Simulation summary

crystal & functional & remark & energy relative to the free gas when chemisorbed [eV] \\
\hline
one NH3 molecule on free-standing monolayer 1H-MoS2 with a vacancy of one Mo and all its six S neighbours & r²SCAN+rVV10 & r2SCAN+rVV10 missed its lab check on the few such cases measured; the empty opening is metastable; one such state, which may not be the lowest & -1.45 \\